Computed values

Compound  Space group  Case  Functional  Remark  Result
unmodified RuAl (110) surface  -  ordered monolayer of the thiol C11H24S (R-SH → RS* + ½ H2, R = undecyl)  rev-vdW-DF2  not checked against measurements; r2SCAN+rVV10's magnetism here may be an artefact; a small difference, which magnifies errors  incremental reaction energy per added molecule (3.19 → 3.99 nm⁻², negative if exothermic) -3.2 eV; incremental reaction energy per added molecule (3.99 → 5.32 nm⁻², negative if exothermic) -2.3 eV
reaction Al(C2H5)3Cl* + ZrCpCl2* → Zr(C2H5)CpCl2* + Al(C2H5)2Cl* on Al-terminated D023-ZrAl3(110)  -  -  optB88-vdW//rev-vdW-DF2  the same calculation in rev-vdW-DF2 missed its lab check; further bonds break past the saddle  reaction barrier referenced to the separately adsorbed reactants 1.28 eV
the aqueous cleavage of the Si-C bond of SiH-CH2 at a corner of the cage Si4(CH2)6, whose other corners bear H (a cluster model of SiC) by water  -  3 further explicit waters, in pure water, associative path  ωB97M-V/SMD//B3LYP-D4  this method missed its lab check  Δ‡G at 25 °C (greatest increase from the reactants or any preceding local minimum) 218.3 kJ mol⁻¹; log10 of the pseudo-first-order Eyring rate constant per bond in s⁻¹ at 25 °C in pure water -25.4
wurtzite GaN  P63mc  Al on Ga's site next to a vacancy of N, net spin 1 μB at charge +2 and 0 μB at charge +1  r²SCAN  one charge is never the lowest (negative U); the pair isn't bound at some charges; one charge would lose its carrier to a band; such values missed their lab check  effective phonon energy at charge +2, +2/+1 configuration coordinate 22 meV; reorganization energy in charge state +1, from the optimized geometry of charge state +2 0.88 eV; Huang–Rhys factor S for relaxation in charge state +1 from the geometry of charge state +2 30; effective phonon energy at charge +1, +2/+1 configuration coordinate 26 meV; photoluminescence linewidth at 0 K for recombination of a conduction-band electron with the defect in charge state +2 0.42 eV